Compound & Space group & System & Functional & Specific surface energy [J m⁻²] \\
\hline
(100) Ag$_3$PSe$_4$ surface & Pmn2$_1$, orthorhombic & 7.8 Å slab & HSE06 & 0.18 \\